Relaxed structures from a DFT study of an adlayer of Cp on Ir(100)

They can include metastable forms and reference structures, such as a clean host or a free molecule. Learned potentials proposed many of the starting structures, and made any amorphous part.

A slab (C25H25Ir125), relaxed in rev-vdW-DF2 with the first 75 atoms held:
175
Lattice="13.643 0 0 0 13.643 0 0 0 27.5" pbc="T T F"
Ir 0 0 6
Ir 2.729 0 6
Ir 5.457 0 6
Ir 8.186 0 6
Ir 10.914 0 6
Ir 0 2.729 6
Ir 2.729 2.729 6
Ir 5.457 2.729 6
Ir 8.186 2.729 6
Ir 10.914 2.729 6
Ir 0 5.457 6
Ir 2.729 5.457 6
Ir 5.457 5.457 6
Ir 8.186 5.457 6
Ir 10.914 5.457 6
Ir 0 8.186 6
Ir 2.729 8.186 6
Ir 5.457 8.186 6
Ir 8.186 8.186 6
Ir 10.914 8.186 6
Ir 0 10.914 6
Ir 2.729 10.914 6
Ir 5.457 10.914 6
Ir 8.186 10.914 6
Ir 10.914 10.914 6
Ir 1.364 1.364 7.929
Ir 4.093 1.364 7.929
Ir 6.822 1.364 7.929
Ir 9.55 1.364 7.929
Ir 12.279 1.364 7.929
Ir 1.364 4.093 7.929
Ir 4.093 4.093 7.929
Ir 6.822 4.093 7.929
Ir 9.55 4.093 7.929
Ir 12.279 4.093 7.929
Ir 1.364 6.822 7.929
Ir 4.093 6.822 7.929
Ir 6.822 6.822 7.929
Ir 9.55 6.822 7.929
Ir 12.279 6.822 7.929
Ir 1.364 9.55 7.929
Ir 4.093 9.55 7.929
Ir 6.822 9.55 7.929
Ir 9.55 9.55 7.929
Ir 12.279 9.55 7.929
Ir 1.364 12.279 7.929
Ir 4.093 12.279 7.929
Ir 6.822 12.279 7.929
Ir 9.55 12.279 7.929
Ir 12.279 12.279 7.929
Ir 0 0 9.859
Ir 2.729 0 9.859
Ir 5.457 0 9.859
Ir 8.186 0 9.859
Ir 10.914 0 9.859
Ir 0 2.729 9.859
Ir 2.729 2.729 9.859
Ir 5.457 2.729 9.859
Ir 8.186 2.729 9.859
Ir 10.914 2.729 9.859
Ir 0 5.457 9.859
Ir 2.729 5.457 9.859
Ir 5.457 5.457 9.859
Ir 8.186 5.457 9.859
Ir 10.914 5.457 9.859
Ir 0 8.186 9.859
Ir 2.729 8.186 9.859
Ir 5.457 8.186 9.859
Ir 8.186 8.186 9.859
Ir 10.914 8.186 9.859
Ir 0 10.914 9.859
Ir 2.729 10.914 9.859
Ir 5.457 10.914 9.859
Ir 8.186 10.914 9.859
Ir 10.914 10.914 9.859
Ir 1.37 1.358 11.791
Ir 4.083 1.378 11.818
Ir 6.825 1.367 11.803
Ir 9.546 1.364 11.805
Ir 12.283 1.354 11.805
Ir 1.357 4.088 11.805
Ir 4.095 4.092 11.808
Ir 6.827 4.105 11.784
Ir 9.544 4.094 11.817
Ir 12.28 4.092 11.81
Ir 1.362 6.826 11.802
Ir 4.096 6.829 11.813
Ir 6.795 6.839 11.833
Ir 9.534 6.794 11.834
Ir 12.27 6.823 11.787
Ir 1.365 9.548 11.805
Ir 9.576 9.534 11.835
Ir 12.274 9.54 11.814
Ir 4.101 9.552 11.788
Ir 6.837 9.579 11.834
Ir 1.371 12.288 11.817
Ir 4.074 12.297 11.826
Ir 6.825 12.277 11.815
Ir 9.547 12.27 11.788
Ir 12.279 12.277 11.81
Ir 5.466 0.01 13.619
Ir 10.92 2.718 13.621
Ir 2.719 5.457 13.615
Ir 2.733 8.185 13.648
Ir 8.186 8.186 13.62
Ir 0.006 10.912 13.621
Ir 0.001 0.007 13.659
Ir 10.884 -0.001 13.659
Ir 0.005 2.699 13.661
Ir 5.494 2.733 13.658
Ir 8.18 2.731 13.652
Ir 2.701 2.757 13.662
Ir 5.426 5.425 13.661
Ir 10.948 5.423 13.664
Ir -0.001 5.486 13.659
Ir 13.641 8.179 13.653
Ir 2.726 10.874 13.665
Ir 5.423 10.947 13.664
Ir 10.947 10.946 13.664
Ir 2.757 13.633 13.748
Ir 8.19 13.641 13.652
Ir 8.189 5.482 13.753
Ir 5.483 8.182 13.751
Ir 10.892 8.187 13.752
Ir 8.182 10.891 13.752
C 0.59 2.102 15.64
C 6.102 3.31 15.633
C 13.067 6.098 15.634
C 3.309 10.244 15.633
C 10.272 13.064 15.633
C 0.426 0.603 15.671
C 2.07 2.381 15.672
C 7.603 3.165 15.663
C 5.804 4.784 15.668
C 11.592 5.801 15.67
C 13.211 7.599 15.664
C 3.181 8.741 15.658
C 4.781 10.56 15.67
C 10.575 11.591 15.671
C 8.77 13.203 15.661
C 1.783 0.023 15.778
C 2.754 1.077 15.774
C 8.167 4.531 15.776
C 7.099 5.486 15.777
C 10.89 7.095 15.778
C 4.554 8.193 15.774
C 11.846 8.163 15.777
C 5.496 9.273 15.777
C 9.283 10.884 15.777
C 8.211 11.835 15.775
H 3.769 0.976 16.158
H 9.141 4.709 16.229
H 7.183 6.501 16.165
H 4.742 7.223 16.23
H 9.875 7.18 16.166
H 11.668 9.138 16.228
H 6.513 9.198 16.162
H 9.202 9.868 16.162
H 7.238 11.654 16.23
H 1.954 12.684 16.215
H 10.836 0.068 16.319
H 13.274 0.184 16.299
H 8.341 0.339 16.302
H 8.031 2.384 16.302
H 5.535 2.672 16.327
H 13.596 2.684 16.32
H 2.429 3.222 16.277
H 11.26 4.952 16.28
H 4.956 5.117 16.279
H 0.068 5.526 16.317
H 0.35 8.027 16.302
H 2.406 8.307 16.301
H 2.666 10.788 16.339
H 11.424 11.261 16.281
H 5.104 11.409 16.283

A slab (C30H30Ir125), relaxed in rev-vdW-DF2 with the first 75 atoms held:
185
Lattice="13.643 0 0 0 13.643 0 0 0 27.5" pbc="T T F"
Ir 0 0 6
Ir 2.729 0 6
Ir 5.457 0 6
Ir 8.186 0 6
Ir 10.914 0 6
Ir 0 2.729 6
Ir 2.729 2.729 6
Ir 5.457 2.729 6
Ir 8.186 2.729 6
Ir 10.914 2.729 6
Ir 0 5.457 6
Ir 2.729 5.457 6
Ir 5.457 5.457 6
Ir 8.186 5.457 6
Ir 10.914 5.457 6
Ir 0 8.186 6
Ir 2.729 8.186 6
Ir 5.457 8.186 6
Ir 8.186 8.186 6
Ir 10.914 8.186 6
Ir 0 10.914 6
Ir 2.729 10.914 6
Ir 5.457 10.914 6
Ir 8.186 10.914 6
Ir 10.914 10.914 6
Ir 1.364 1.364 7.929
Ir 4.093 1.364 7.929
Ir 6.822 1.364 7.929
Ir 9.55 1.364 7.929
Ir 12.279 1.364 7.929
Ir 1.364 4.093 7.929
Ir 4.093 4.093 7.929
Ir 6.822 4.093 7.929
Ir 9.55 4.093 7.929
Ir 12.279 4.093 7.929
Ir 1.364 6.822 7.929
Ir 4.093 6.822 7.929
Ir 6.822 6.822 7.929
Ir 9.55 6.822 7.929
Ir 12.279 6.822 7.929
Ir 1.364 9.55 7.929
Ir 4.093 9.55 7.929
Ir 6.822 9.55 7.929
Ir 9.55 9.55 7.929
Ir 12.279 9.55 7.929
Ir 1.364 12.279 7.929
Ir 4.093 12.279 7.929
Ir 6.822 12.279 7.929
Ir 9.55 12.279 7.929
Ir 12.279 12.279 7.929
Ir 0 0 9.859
Ir 2.729 0 9.859
Ir 5.457 0 9.859
Ir 8.186 0 9.859
Ir 10.914 0 9.859
Ir 0 2.729 9.859
Ir 2.729 2.729 9.859
Ir 5.457 2.729 9.859
Ir 8.186 2.729 9.859
Ir 10.914 2.729 9.859
Ir 0 5.457 9.859
Ir 2.729 5.457 9.859
Ir 5.457 5.457 9.859
Ir 8.186 5.457 9.859
Ir 10.914 5.457 9.859
Ir 0 8.186 9.859
Ir 2.729 8.186 9.859
Ir 5.457 8.186 9.859
Ir 8.186 8.186 9.859
Ir 10.914 8.186 9.859
Ir 0 10.914 9.859
Ir 2.729 10.914 9.859
Ir 5.457 10.914 9.859
Ir 8.186 10.914 9.859
Ir 10.914 10.914 9.859
Ir 6.838 1.343 11.789
Ir 9.526 1.334 11.822
Ir 12.271 1.35 11.81
Ir 1.355 1.382 11.777
Ir 4.087 1.369 11.793
Ir 1.348 4.116 11.82
Ir 4.098 4.122 11.799
Ir 6.822 4.093 11.789
Ir 9.545 4.064 11.799
Ir 12.295 4.07 11.82
Ir 1.372 6.836 11.81
Ir 6.806 6.843 11.789
Ir 9.557 6.817 11.793
Ir 12.288 6.804 11.777
Ir 4.117 6.852 11.822
Ir 1.374 9.54 11.796
Ir 6.817 9.545 11.846
Ir 9.532 9.533 11.824
Ir 4.11 9.551 11.82
Ir 12.263 9.552 11.79
Ir 1.379 12.278 11.79
Ir 4.111 12.297 11.824
Ir 6.825 12.284 11.847
Ir 9.533 12.278 11.82
Ir 12.269 12.29 11.796
Ir 2.693 0.06 13.648
Ir 5.452 2.733 13.579
Ir 10.894 2.71 13.616
Ir 2.725 2.753 13.632
Ir 10.919 5.433 13.633
Ir 2.749 5.477 13.616
Ir 8.191 5.454 13.579
Ir 10.95 8.126 13.647
Ir 13.624 8.198 13.638
Ir 0 10.915 13.574
Ir 0.018 13.632 13.639
Ir 5.434 0.037 13.677
Ir 8.164 2.727 13.668
Ir 13.595 2.728 13.737
Ir 0.048 5.459 13.737
Ir 5.479 5.461 13.668
Ir 8.208 8.149 13.676
Ir 2.737 8.202 13.667
Ir 5.436 10.917 13.681
Ir 8.207 10.912 13.681
Ir 10.966 10.858 13.709
Ir 2.677 10.972 13.708
Ir 10.906 13.628 13.667
Ir 5.425 8.222 14.127
Ir 8.218 13.607 14.12
C 0.568 0.477 15.643
C 2.064 0.686 15.605
C 2.313 2.166 15.638
C 5.766 2.36 15.601
C 7.249 2.577 15.643
C 6.394 5.612 15.644
C 7.877 5.833 15.601
C 11.333 6.019 15.639
C 11.576 7.5 15.605
C 13.072 7.715 15.643
C 5.536 0.882 15.666
C 8.102 7.313 15.667
C 2.969 8.895 15.671
C 2.339 10.233 15.742
C 4.699 10.637 15.675
C 8.943 11.191 15.674
C 11.301 11.602 15.743
C 10.668 12.939 15.671
C 13.602 1.827 15.766
C 1.002 2.812 15.758
C 12.648 5.378 15.759
C 0.042 6.368 15.766
C 4.446 9.161 15.777
C 10.288 10.584 15.752
C 3.356 11.248 15.752
C 9.191 12.668 15.774
C 6.836 0.25 15.888
C 7.87 1.277 15.88
C 5.769 6.91 15.887
C 6.8 7.94 15.895
H 1.32 10.391 16.1
H 12.321 11.447 16.1
H 4.675 0.51 16.228
H 12.615 1.98 16.206
H 5.128 3.003 16.22
H 7.636 3.422 16.214
H 0.923 3.818 16.159
H 12.731 4.374 16.163
H 6.011 4.765 16.215
H 8.516 5.192 16.22
H 1.032 6.219 16.202
H 8.963 7.686 16.23
H 10.442 9.593 16.158
H 3.206 12.24 16.155
H 11.065 0.082 16.331
H 3.124 2.541 16.273
H 10.523 5.642 16.273
H 2.568 8.11 16.331
H 13.447 8.513 16.297
H 8.173 10.783 16.349
H 5.47 11.043 16.35
H 0.19 13.324 16.298
H 2.627 0.126 16.363
H 11.011 8.058 16.361
H 6.756 8.876 16.449
H 6.878 12.955 16.44
H 8.789 1.26 16.464
H 4.851 6.924 16.47
H 4.85 8.765 16.715
H 8.783 13.063 16.71

A slab (C30H30Ir125), relaxed in rev-vdW-DF2 with the first 75 atoms held:
185
Lattice="13.643 0 0 0 13.643 0 0 0 27.5" pbc="T T F"
Ir 0 0 6
Ir 2.729 0 6
Ir 5.457 0 6
Ir 8.186 0 6
Ir 10.914 0 6
Ir 0 2.729 6
Ir 2.729 2.729 6
Ir 5.457 2.729 6
Ir 8.186 2.729 6
Ir 10.914 2.729 6
Ir 0 5.457 6
Ir 2.729 5.457 6
Ir 5.457 5.457 6
Ir 8.186 5.457 6
Ir 10.914 5.457 6
Ir 0 8.186 6
Ir 2.729 8.186 6
Ir 5.457 8.186 6
Ir 8.186 8.186 6
Ir 10.914 8.186 6
Ir 0 10.914 6
Ir 2.729 10.914 6
Ir 5.457 10.914 6
Ir 8.186 10.914 6
Ir 10.914 10.914 6
Ir 1.364 1.364 7.929
Ir 4.093 1.364 7.929
Ir 6.822 1.364 7.929
Ir 9.55 1.364 7.929
Ir 12.279 1.364 7.929
Ir 1.364 4.093 7.929
Ir 4.093 4.093 7.929
Ir 6.822 4.093 7.929
Ir 9.55 4.093 7.929
Ir 12.279 4.093 7.929
Ir 1.364 6.822 7.929
Ir 4.093 6.822 7.929
Ir 6.822 6.822 7.929
Ir 9.55 6.822 7.929
Ir 12.279 6.822 7.929
Ir 1.364 9.55 7.929
Ir 4.093 9.55 7.929
Ir 6.822 9.55 7.929
Ir 9.55 9.55 7.929
Ir 12.279 9.55 7.929
Ir 1.364 12.279 7.929
Ir 4.093 12.279 7.929
Ir 6.822 12.279 7.929
Ir 9.55 12.279 7.929
Ir 12.279 12.279 7.929
Ir 0 0 9.859
Ir 2.729 0 9.859
Ir 5.457 0 9.859
Ir 8.186 0 9.859
Ir 10.914 0 9.859
Ir 0 2.729 9.859
Ir 2.729 2.729 9.859
Ir 5.457 2.729 9.859
Ir 8.186 2.729 9.859
Ir 10.914 2.729 9.859
Ir 0 5.457 9.859
Ir 2.729 5.457 9.859
Ir 5.457 5.457 9.859
Ir 8.186 5.457 9.859
Ir 10.914 5.457 9.859
Ir 0 8.186 9.859
Ir 2.729 8.186 9.859
Ir 5.457 8.186 9.859
Ir 8.186 8.186 9.859
Ir 10.914 8.186 9.859
Ir 0 10.914 9.859
Ir 2.729 10.914 9.859
Ir 5.457 10.914 9.859
Ir 8.186 10.914 9.859
Ir 10.914 10.914 9.859
Ir 4.096 1.347 11.787
Ir 1.35 1.359 11.802
Ir 6.83 1.369 11.771
Ir 9.548 1.379 11.802
Ir 12.31 1.377 11.829
Ir 1.342 4.087 11.831
Ir 4.072 4.076 11.81
Ir 6.802 4.094 11.803
Ir 9.521 4.086 11.807
Ir 12.266 4.093 11.802
Ir 1.343 6.809 11.824
Ir 4.091 6.819 11.814
Ir 6.801 6.842 11.82
Ir 9.537 6.841 11.823
Ir 12.271 6.819 11.813
Ir 1.363 9.533 11.808
Ir 4.115 9.522 11.816
Ir 6.81 9.535 11.809
Ir 9.554 9.561 11.798
Ir 12.286 9.564 11.776
Ir 4.13 12.241 11.806
Ir 1.351 12.256 11.818
Ir 6.839 12.282 11.797
Ir 9.572 12.302 11.787
Ir 12.316 12.3 11.818
Ir 5.497 0.028 13.646
Ir 10.928 0.015 13.615
Ir 5.453 2.71 13.625
Ir 10.911 2.727 13.626
Ir 8.142 5.479 13.602
Ir 13.616 8.188 13.645
Ir 2.756 10.884 13.602
Ir 8.22 10.949 13.587
Ir 10.934 10.943 13.631
Ir 2.777 13.585 13.596
Ir 8.202 0.012 13.651
Ir 2.744 2.667 13.651
Ir 8.186 2.778 13.72
Ir 2.657 5.392 13.735
Ir 5.43 5.441 13.654
Ir 13.57 5.442 13.681
Ir 10.812 5.522 13.739
Ir 2.725 8.169 13.653
Ir 8.228 8.197 13.723
Ir 10.944 8.246 13.656
Ir 0.055 10.918 13.745
Ir 5.469 10.95 13.72
Ir 0.011 13.637 13.744
Ir 5.397 8.113 13.889
Ir 13.623 2.789 13.964
C 2.655 0.287 15.645
C 7.522 0.408 15.647
C 6.047 0.701 15.611
C 2.613 1.775 15.599
C 5.903 2.206 15.638
C 11.112 3.302 15.631
C 11.568 8.899 15.61
C 11.357 10.387 15.64
C 7.965 10.73 15.639
C 8.215 1.697 15.743
C 1.19 2.179 15.704
C 7.269 2.771 15.741
C 12.585 3.54 15.697
C 10.477 4.634 15.737
C 12.83 5.025 15.672
C 4.761 5.748 15.655
C 4.558 7.236 15.683
C 3.089 7.538 15.655
C 6.933 8.585 15.672
C 13.06 8.657 15.654
C 8.211 9.269 15.658
C 5.857 9.622 15.671
C 6.493 10.929 15.659
C 1.27 13.46 15.73
C 0.369 0.936 15.776
C 3.401 5.17 15.766
C 11.49 5.645 15.783
C 2.428 6.224 15.756
C 0.057 9.989 15.777
C 12.688 11.002 15.762
H 9.22 1.758 16.141
H 9.461 4.781 16.105
H 1.052 12.467 16.107
H 3.323 2.297 16.247
H 7.449 3.748 16.191
H 3.216 4.191 16.201
H 1.424 6.127 16.153
H 11.334 6.613 16.246
H 6.859 7.654 16.228
H 9.063 8.863 16.202
H 4.934 9.518 16.235
H 1.054 10.112 16.203
H 8.61 11.389 16.227
H 6.058 11.756 16.223
H 12.792 12.006 16.168
H 3.425 13.4 16.21
H 5.42 0.149 16.326
H 13.053 0.905 16.296
H 10.757 2.508 16.3
H 5.147 2.639 16.303
H 5.54 5.348 16.322
H 13.427 7.852 16.304
H 2.736 8.34 16.321
H 10.967 8.34 16.341
H 10.563 10.782 16.284
H 7.877 13.239 16.289
H 1.051 2.977 16.436
H 13.578 5.377 16.395
H 5.053 7.69 16.546
H 12.992 3.049 16.587

A slab (C30H30Ir125), relaxed in rev-vdW-DF2 with the first 75 atoms held:
185
Lattice="13.643 0 0 0 13.643 0 0 0 27.5" pbc="T T F"
Ir 0 0 6
Ir 2.729 0 6
Ir 5.457 0 6
Ir 8.186 0 6
Ir 10.914 0 6
Ir 0 2.729 6
Ir 2.729 2.729 6
Ir 5.457 2.729 6
Ir 8.186 2.729 6
Ir 10.914 2.729 6
Ir 0 5.457 6
Ir 2.729 5.457 6
Ir 5.457 5.457 6
Ir 8.186 5.457 6
Ir 10.914 5.457 6
Ir 0 8.186 6
Ir 2.729 8.186 6
Ir 5.457 8.186 6
Ir 8.186 8.186 6
Ir 10.914 8.186 6
Ir 0 10.914 6
Ir 2.729 10.914 6
Ir 5.457 10.914 6
Ir 8.186 10.914 6
Ir 10.914 10.914 6
Ir 1.364 1.364 7.929
Ir 4.093 1.364 7.929
Ir 6.822 1.364 7.929
Ir 9.55 1.364 7.929
Ir 12.279 1.364 7.929
Ir 1.364 4.093 7.929
Ir 4.093 4.093 7.929
Ir 6.822 4.093 7.929
Ir 9.55 4.093 7.929
Ir 12.279 4.093 7.929
Ir 1.364 6.822 7.929
Ir 4.093 6.822 7.929
Ir 6.822 6.822 7.929
Ir 9.55 6.822 7.929
Ir 12.279 6.822 7.929
Ir 1.364 9.55 7.929
Ir 4.093 9.55 7.929
Ir 6.822 9.55 7.929
Ir 9.55 9.55 7.929
Ir 12.279 9.55 7.929
Ir 1.364 12.279 7.929
Ir 4.093 12.279 7.929
Ir 6.822 12.279 7.929
Ir 9.55 12.279 7.929
Ir 12.279 12.279 7.929
Ir 0 0 9.859
Ir 2.729 0 9.859
Ir 5.457 0 9.859
Ir 8.186 0 9.859
Ir 10.914 0 9.859
Ir 0 2.729 9.859
Ir 2.729 2.729 9.859
Ir 5.457 2.729 9.859
Ir 8.186 2.729 9.859
Ir 10.914 2.729 9.859
Ir 0 5.457 9.859
Ir 2.729 5.457 9.859
Ir 5.457 5.457 9.859
Ir 8.186 5.457 9.859
Ir 10.914 5.457 9.859
Ir 0 8.186 9.859
Ir 2.729 8.186 9.859
Ir 5.457 8.186 9.859
Ir 8.186 8.186 9.859
Ir 10.914 8.186 9.859
Ir 0 10.914 9.859
Ir 2.729 10.914 9.859
Ir 5.457 10.914 9.859
Ir 8.186 10.914 9.859
Ir 10.914 10.914 9.859
Ir 1.386 1.37 11.831
Ir 4.106 1.364 11.8
Ir 6.851 1.37 11.807
Ir 9.57 1.363 11.804
Ir 12.299 1.381 11.81
Ir 1.376 4.099 11.802
Ir 4.061 4.082 11.829
Ir 6.823 4.078 11.802
Ir 9.542 4.088 11.772
Ir 12.277 4.111 11.789
Ir 1.378 6.843 11.82
Ir 4.057 6.803 11.815
Ir 6.8 6.799 11.787
Ir 9.533 6.819 11.797
Ir 12.244 6.858 11.807
Ir 4.086 9.537 11.775
Ir 6.817 9.539 11.799
Ir 1.365 9.567 11.807
Ir 9.561 9.566 11.81
Ir 12.256 9.577 11.815
Ir 1.385 12.291 11.823
Ir 4.099 12.281 11.813
Ir 6.834 12.26 11.824
Ir 9.571 12.259 11.82
Ir 12.28 12.282 11.814
Ir 5.461 2.73 13.626
Ir 10.918 2.749 13.626
Ir 13.627 2.79 13.649
Ir 5.443 5.442 13.613
Ir 8.168 5.446 13.65
Ir 10.873 5.431 13.646
Ir 13.591 5.518 13.607
Ir 5.436 8.158 13.632
Ir 8.151 8.152 13.587
Ir 13.614 8.218 13.602
Ir 2.754 10.913 13.644
Ir 8.229 13.622 13.602
Ir 2.802 0.019 13.682
Ir 10.942 0.018 13.655
Ir 0.072 0.066 13.735
Ir 8.185 2.679 13.72
Ir 2.722 5.455 13.735
Ir 2.674 8.182 13.745
Ir 10.902 8.151 13.72
Ir 0.002 10.929 13.652
Ir 5.426 10.853 13.657
Ir 8.142 10.904 13.725
Ir 5.558 13.579 13.741
Ir 10.974 10.989 13.884
Ir 2.744 2.675 13.966
C 5.272 2.153 15.63
C 10.467 3.26 15.638
C 0.118 3.659 15.603
C 10.319 4.765 15.611
C 8.844 5.055 15.646
C 8.399 8.372 15.64
C 4.997 8.704 15.64
C 4.797 10.196 15.61
C 3.53 0.455 15.673
C 5.89 0.812 15.739
C 3.796 1.937 15.696
C 9.101 2.693 15.741
C 1.558 3.305 15.703
C 8.154 3.766 15.742
C 0.027 5.144 15.656
C 1.39 5.661 15.73
C 9.872 8.175 15.658
C 10.506 9.484 15.667
C 8.151 9.832 15.66
C 3.307 10.448 15.654
C 9.427 10.518 15.67
C 13.275 11.55 15.655
C 11.809 11.865 15.682
C 11.62 13.355 15.655
C 12.986 0.277 15.767
C 2.337 4.579 15.766
C 3.659 8.099 15.764
C 2.657 9.123 15.777
C 0.305 12.856 15.753
C 4.862 13.459 15.784
H 6.901 0.652 16.114
H 7.149 3.704 16.14
H 1.579 6.674 16.072
H 1.313 12.942 16.142
H 13.183 1.251 16.209
H 8.923 1.716 16.192
H 12.88 5.652 16.212
H 3.543 7.099 16.177
H 10.309 7.35 16.223
H 7.755 7.711 16.227
H 1.656 9.008 16.197
H 11.427 9.589 16.235
H 7.298 10.237 16.203
H 9.503 11.45 16.223
H 5.002 12.487 16.243
H 10.845 0.119 16.323
H 11.226 2.831 16.303
H 5.636 2.941 16.299
H 13.076 3.111 16.258
H 3.287 4.641 16.302
H 10.941 5.319 16.328
H 8.487 5.867 16.287
H 5.786 8.305 16.288
H 13.62 10.744 16.32
H 5.402 10.751 16.341
H 2.945 11.257 16.302
H 2.774 0.117 16.395
H 1.717 2.533 16.459
H 11.307 11.415 16.542
H 3.401 2.441 16.584

A slab (C30H30Ir125), relaxed in rev-vdW-DF2 with the first 75 atoms held:
185
Lattice="13.643 0 0 0 13.643 0 0 0 27.5" pbc="T T F"
Ir 0 0 6
Ir 2.729 0 6
Ir 5.457 0 6
Ir 8.186 0 6
Ir 10.914 0 6
Ir 0 2.729 6
Ir 2.729 2.729 6
Ir 5.457 2.729 6
Ir 8.186 2.729 6
Ir 10.914 2.729 6
Ir 0 5.457 6
Ir 2.729 5.457 6
Ir 5.457 5.457 6
Ir 8.186 5.457 6
Ir 10.914 5.457 6
Ir 0 8.186 6
Ir 2.729 8.186 6
Ir 5.457 8.186 6
Ir 8.186 8.186 6
Ir 10.914 8.186 6
Ir 0 10.914 6
Ir 2.729 10.914 6
Ir 5.457 10.914 6
Ir 8.186 10.914 6
Ir 10.914 10.914 6
Ir 1.364 1.364 7.929
Ir 4.093 1.364 7.929
Ir 6.822 1.364 7.929
Ir 9.55 1.364 7.929
Ir 12.279 1.364 7.929
Ir 1.364 4.093 7.929
Ir 4.093 4.093 7.929
Ir 6.822 4.093 7.929
Ir 9.55 4.093 7.929
Ir 12.279 4.093 7.929
Ir 1.364 6.822 7.929
Ir 4.093 6.822 7.929
Ir 6.822 6.822 7.929
Ir 9.55 6.822 7.929
Ir 12.279 6.822 7.929
Ir 1.364 9.55 7.929
Ir 4.093 9.55 7.929
Ir 6.822 9.55 7.929
Ir 9.55 9.55 7.929
Ir 12.279 9.55 7.929
Ir 1.364 12.279 7.929
Ir 4.093 12.279 7.929
Ir 6.822 12.279 7.929
Ir 9.55 12.279 7.929
Ir 12.279 12.279 7.929
Ir 0 0 9.859
Ir 2.729 0 9.859
Ir 5.457 0 9.859
Ir 8.186 0 9.859
Ir 10.914 0 9.859
Ir 0 2.729 9.859
Ir 2.729 2.729 9.859
Ir 5.457 2.729 9.859
Ir 8.186 2.729 9.859
Ir 10.914 2.729 9.859
Ir 0 5.457 9.859
Ir 2.729 5.457 9.859
Ir 5.457 5.457 9.859
Ir 8.186 5.457 9.859
Ir 10.914 5.457 9.859
Ir 0 8.186 9.859
Ir 2.729 8.186 9.859
Ir 5.457 8.186 9.859
Ir 8.186 8.186 9.859
Ir 10.914 8.186 9.859
Ir 0 10.914 9.859
Ir 2.729 10.914 9.859
Ir 5.457 10.914 9.859
Ir 8.186 10.914 9.859
Ir 10.914 10.914 9.859
Ir 6.838 1.343 11.789
Ir 9.527 1.334 11.822
Ir 12.271 1.35 11.81
Ir 1.355 1.382 11.777
Ir 4.087 1.369 11.793
Ir 1.348 4.116 11.82
Ir 4.098 4.122 11.8
Ir 6.822 4.093 11.789
Ir 9.545 4.064 11.799
Ir 12.295 4.07 11.82
Ir 1.372 6.836 11.81
Ir 6.805 6.843 11.789
Ir 9.556 6.817 11.793
Ir 12.288 6.804 11.777
Ir 4.117 6.852 11.823
Ir 1.374 9.54 11.796
Ir 6.818 9.545 11.846
Ir 9.532 9.533 11.824
Ir 4.11 9.551 11.82
Ir 12.264 9.552 11.79
Ir 1.379 12.277 11.79
Ir 4.112 12.296 11.824
Ir 6.826 12.283 11.846
Ir 9.533 12.278 11.82
Ir 12.269 12.29 11.796
Ir 2.693 0.06 13.648
Ir 5.452 2.732 13.579
Ir 10.894 2.709 13.616
Ir 2.725 2.753 13.633
Ir 10.919 5.433 13.632
Ir 2.749 5.477 13.616
Ir 8.191 5.454 13.579
Ir 10.949 8.126 13.647
Ir 13.624 8.198 13.639
Ir 0 10.914 13.574
Ir 0.019 13.632 13.639
Ir 5.436 0.037 13.677
Ir 8.164 2.725 13.668
Ir 13.595 2.727 13.737
Ir 0.048 5.458 13.737
Ir 5.479 5.46 13.669
Ir 8.207 8.148 13.676
Ir 2.737 8.201 13.667
Ir 5.437 10.916 13.681
Ir 8.207 10.912 13.682
Ir 10.967 10.857 13.707
Ir 2.677 10.971 13.707
Ir 10.906 13.627 13.667
Ir 5.425 8.221 14.127
Ir 8.217 13.606 14.129
C 0.569 0.479 15.642
C 2.066 0.686 15.605
C 2.317 2.165 15.639
C 5.771 2.353 15.601
C 7.255 2.573 15.645
C 6.392 5.609 15.645
C 7.875 5.832 15.601
C 11.333 6.016 15.638
C 11.575 7.497 15.605
C 13.07 7.714 15.643
C 5.545 0.873 15.667
C 8.099 7.312 15.667
C 2.968 8.895 15.671
C 2.339 10.234 15.742
C 4.699 10.636 15.675
C 8.948 11.188 15.675
C 11.307 11.598 15.741
C 10.675 12.935 15.671
C 13.606 1.83 15.766
C 1.006 2.813 15.758
C 12.649 5.377 15.759
C 0.042 6.368 15.767
C 4.445 9.161 15.777
C 10.293 10.581 15.751
C 3.356 11.248 15.751
C 9.197 12.665 15.777
C 6.846 0.246 15.898
C 7.877 1.275 15.89
C 5.767 6.907 15.888
C 6.797 7.937 15.896
H 1.32 10.393 16.099
H 12.326 11.442 16.099
H 4.683 0.502 16.229
H 12.619 1.983 16.207
H 5.133 2.994 16.221
H 7.638 3.42 16.215
H 0.929 3.82 16.156
H 12.734 4.372 16.163
H 6.009 4.761 16.214
H 8.515 5.192 16.221
H 1.032 6.22 16.202
H 8.959 7.685 16.23
H 10.447 9.59 16.156
H 3.207 12.241 16.154
H 11.073 0.078 16.33
H 3.13 2.539 16.272
H 10.524 5.638 16.273
H 2.567 8.111 16.331
H 13.444 8.513 16.297
H 5.47 11.042 16.35
H 0.191 13.326 16.299
H 2.628 0.125 16.363
H 11.007 8.054 16.361
H 8.178 10.781 16.35
H 8.796 1.259 16.472
H 4.847 6.921 16.469
H 6.752 8.872 16.452
H 6.888 12.953 16.453
H 4.848 8.764 16.715
H 8.794 13.059 16.715
